Formula, System, Theory, Remark, ¹⁷O quadrupole coupling C_Q (eQV_zz/h) [MHz]
amorphous InGaZnO4, "O atom (bonded to 3 Ga; 2.80 Å from the defect) at an O vacancy (charge 0; the missing O was bonded to 2 In, 1 Ga and 1 Zn; nearest metals Ga at 1.4 Å, In at 2.0 Å, Zn at 2.5 Å, In at 2.7 Å and Zn at 3.2 Å)", LAK on r2SCAN geometries, such values missed their lab check; a learned potential made the glass, 4.69